Simulation summary

Hf2MoWO10 (space group Pm) / r2SCAN (remark: doubtful) / lattice constant a 6.433 Å / mean distance from Mo to its 6 nearest neighbours 1.976 Å
Mg$_2$Cd$_3$STe$_4$ (space group Imm2), (1 0 0) face, 9.0 Å film / HSE06 / theoretical smallest direct gap 2.754 eV
TiNb$_3$C$_2$N$_2$ (space group I4/mmm), Hf dopant on a Nb site (next to 2 C and 4 N), 1 in 12 / MACE-MPA-0 (machine-learned potential) / substitution energy -1.91 eV
HfGeO$_4$ (space group I4$_1$/a), Cu dopant on a Hf site, 1 in 8 / PBEsol / net spin moment of the cell 2.963 μB / largest spin moment on one atom 0.894 μB
MoCuAl2 (space group P4/mmm) / PET-OMat-S (machine-learned potential) / bulk modulus 146 GPa
Ti$_3$Nb$_2$Al$_2$C$_3$ (space group R3m), neutral C vacancy (site 3 of 3), 40-atom cell / mTASK / density of states within about 0.4 eV of the Fermi level 0.365 states/eV per atom
Hf4ZrC4N (space group R3m), neutral Hf-on-Zr antisite, 40-atom cell, from the pure elements / PBEsol / formation energy -0.06 eV
HfZr$_5$GaBi$_2$ (space group Amm2) / r2SCAN / density of states within about 0.4 eV of the Fermi level 0.408 states/eV per atom / shear modulus (Hill average) 56.54 GPa / Young's modulus (Hill average) 144.7 GPa / energy of mixing from Hf6GaBi2 and Zr6GaBi2 in the P-62m structure -15.79 meV/atom / Poisson's ratio (Hill average) 0.279 / longitudinal speed of sound in a polycrystal 4.496 km/s
Pt$_5$NiAs (space group Pmmm), Sb dopant on an As site, 1 in 4 / HSE06 (remark: doubtful: the run may have ended in a false, metastable or unconverged electronic or spin state) / density of states within about 0.4 eV of the Fermi level 0.346 states/eV per atom / largest spin moment on one atom 1.613 μB
MgC$_2$ (space group P4$_2$/mnm), Be dopant on a C site, 1 in 32 / HSE06 / theoretical widest gap near the Fermi level 2.543 eV / theoretical gap between filled and empty levels 2.543 eV
Sr5Cu2O8 (space group I4/mmm), neutral Sr vacancy (site 2 of 2), 45-atom cell / vdW-DF-cx (remark: doubtful: the moment doesn't fit the electron count, so bands are partly filled on this k-mesh) / net spin moment of the cell 1.703 μB / largest spin moment on one atom 0.158 μB
Zr$_2$TiNi (space group P4mm) / vdW-DF3-opt2 / density of states within about 0.2 eV of the Fermi level 1.073 states/eV per atom / mean Fermi velocity 2.417 10⁵ m/s
BaGaSbF (space group P4/nmm), (100) surface, 9.6 Å film / HSE06 / theoretical smallest direct gap 0.999 eV
Ba$_2$HgAsBi (space group Cmc2$_1$), (1 0 0) face, 7.2 Å film / HSE12 / theoretical band gap 1.33 eV
CrPd$_2$Au$_6$ (space group C2/m), (0 0 1) face, 18.2 Å film / r2SCAN (remark: not the ground state) / surface energy 1.25 J/m2
Nb$_2$Pd$_2$Pt (space group Cmcm) / r2SCAN / theoretical band gap 0.00 eV